DFT results

Within SevenNet-0 (machine-learned potential), hexagonal Mg4AlGaO7 (P63/mmc) is found to have a lowest zone-center optical phonon frequency (negative if imaginary) of 32.74 1/cm. Within vdW-DF-cx, CdSiP2 (I-42d) (-0.8% uniaxial strain along [110]) is found to have an effective mass of electrons of 0.34 m_e. monoclinic C6H3Cl3 (C2/c) was studied in r2SCAN+rVV10, where its volume equals 14.2 Å^3/atom. Experiment gives AgInSe2 (I-42d) a formation enthalpy of -241.8 kJ/mol, or -0.6265 eV/atom. Within DFT-PBEsol, AgInSe2 (P1) is found to have a formation enthalpy of -0.33 eV/atom. Within DFT-HSE06, CsTaBr3 (P63/mmc) (remark: doubtful: the k-mesh, or the interpolation on it, may be too coarse) is found to have a mean density of states in a window of roughly ±0.2 eV centred on EF of 0.136 states/eV per atom. Within SevenNet-l3i5 (machine-learned potential), Ba2TiO3F2 (P4/nmm) is found to have an isotropic shear modulus μ (Hill approximation) of 33.40 GPa, a VRH-averaged elastic modulus E of 88.19 GPa, a second-order elastic constant C11 of 144.4 GPa, a second-order elastic constant C12 of 65.46 GPa, a second-order elastic constant C13 of 62.60 GPa and a second-order elastic constant C33 of 89.43 GPa. Within DFT-PBEsol, cubic NbMnRuGa (F-43m) (-1.5% isotropic strain within the (001) plane) is found to have a mean density of states in a window of roughly ±0.2 eV centred on EF of 0.857 states/eV per atom, a ⟨vF⟩ of 2.154 10⁵ m/s, a DOS spin polarization near EF of -81.05 %, a highest spin moment of any atom of 0.918 Bohr magnetons, a MAE (positive for easy axis) of 0.000 meV atom⁻¹ and a uniaxial magnetocrystalline anisotropy constant Ku (positive for easy axis) of 0.002 MJ/m³. Within DFT-r2SCAN, rhombohedral BeHg2Zn2Se5 (R3m) is found to have a θD^el of 209.8 K. Within rev-vdW-DF2, Hf3SnSe7Te (P3m1) (+2.4% biaxial strain in the (0001) plane) (remark: doubtful: the average over energy may be far from the value at the Fermi level itself, and can even change the other way) is found to have a mean density of states in a window of roughly ±0.4 eV centred on EF of 0.193 states/eV per atom. orthorhombic W2MoCo3 (Pmm2) (-1.2% isotropic strain within the (010) plane) was studied in HISS, where its E(ε) − E(0) equals 4.255 meV atom⁻¹ and its average in-plane normal stress (+ tensile, − compressive) equals -4.575 GPa. orthorhombic PbGe2SSe2 (Imm2) (under an applied pressure of 2 GPa) was studied in CHGNet 0.3.0 (machine-learned potential), where its volume equals 23.9 Å^3/atom. Within DFT-HSE06, InBSb2 (P3m1) is found to have a computed electronic band gap of 0.00 eV. orthorhombic Ag3CuRu2 (Amm2) (+0.75% isotropic strain within the (001) plane) was studied in DFT-r2SCAN, where its mean density of states in a window of roughly ±0.2 eV centred on EF equals 0.644 states/eV per atom, its DOS spin polarization near EF equals -51.14 %, its highest spin moment of any atom equals 1.870 Bohr magnetons, its E(ε) − E(0) equals 1.192 meV atom⁻¹ and its average in-plane normal stress (+ tensile, − compressive) equals 1.757 GPa. trigonal Sn3Si5C6Ge2 (P3m1) was studied in r2SCAN+rVV10, where its a equals 3.285 Å, its c equals 25.57 Å, its theoretical density equals 4.962 g/cc and its mean nearest-neighbor separation equals 2.012 Å. orthorhombic Cu2ZnPbTe4 (Aem2) was studied in DFT-HSE06, where its computed electronic band gap equals 0.00 eV. Within DFT (LDA), rhombohedral NiCuO6 (R-3) is found to have a mean density of states in a window of roughly ±0.2 eV centred on EF of 0.840 states/eV per atom. orthorhombic NiSiP2 (Ima2) was studied in SG4, where its computed electronic band gap equals 0.00 eV. Ge3Si4C3 (Cm) (at 8 GPa) was studied in DFT-HSE06 (remark: doubtful: the cell's symmetry or starting geometry may have kept it from a lower structure), where its volume equals 13.2 Å^3/atom. tetragonal Sc2FeGa4Sn2 (I4/mmm) (+0.75% isotropic strain within the (001) plane) was studied in DFT-HSE06, where its computed electronic band gap equals 0.00 eV. cubic CuAlF4 (P-43m) (under an applied pressure of 4 GPa) was studied in DFT-r2SCAN, where its volume equals 12.8 Å^3/atom. Within DFT-r2SCAN, tetragonal CeLi2In (P4/mmm) (shear strain of +4.5% between the [001] and [100] directions) is found to have a distance from indium to the furthest atom in its first coordination sphere of 3.029 Å. Within DFT-r2SCAN, MgHfTiO5 (Cmc21) (+0.8% biaxial strain in the (001) plane) is found to have a hole conductivity effective mass (directional harmonic mean) of 1.062 m_e, an E(ε) − E(0) of 1.625 meV atom⁻¹ and an average in-plane normal stress (+ tensile, − compressive) of 2.944 GPa. CaYPd2Sn2 (P-3m1) was studied in DFT-r2SCAN, where its volume equals 22.9 Å^3/atom. HfPtGe (Pnma) (+1% biaxial strain in the (010) plane) was studied in DFT-PBEsol, where its E(ε) − E(0) equals 3.002 meV atom⁻¹ and its average in-plane normal stress (+ tensile, − compressive) equals 2.833 GPa.